CeSi2O6 in P-31m by DFT-r2SCAN -> shear modulus 91 GPa, Young's modulus 239 GPa
CoLiNi₅O₈ in Immm by r2SCAN+U -> shear modulus 89 GPa, Young's modulus 229 GPa
K₂O₃Ti in Cmcm by r2SCAN+rVV10 -> shear modulus 30 GPa, Young's modulus 77 GPa
Fe₃O₆Rh in R3 by r2SCAN+U -> shear modulus 84 GPa, Young's modulus 224 GPa
BaMnPd6 in Fm-3m by DFT-r2SCAN -> shear modulus 35 GPa, Young's modulus 95 GPa
FeMn₂NaO₄ in Pmn2₁ by r2SCAN+U -> shear modulus 29 GPa, Young's modulus 79 GPa
MoBC in P63mc by DFT-r2SCAN -> shear modulus 230.6 GPa, Young's modulus 565 GPa
B₄Be₄Mo₃ in I4/mmm by DFT-r2SCAN -> shear modulus 183 GPa, Young's modulus 439 GPa
MgS₄Tb₂ in Cmc2₁ by DFT-r2SCAN -> shear modulus 38 GPa, Young's modulus 97 GPa
AuBa₆Hf₄O₁₈Sc in Immm by DFT-r2SCAN -> shear modulus 99 GPa, Young's modulus 247 GPa
Mn₂NSi in P6₃/mmc by DFT-r2SCAN -> shear modulus 79 GPa, Young's modulus 191 GPa
NiPd₄ in P3̄m1 by DFT-r2SCAN -> shear modulus 63 GPa, Young's modulus 168 GPa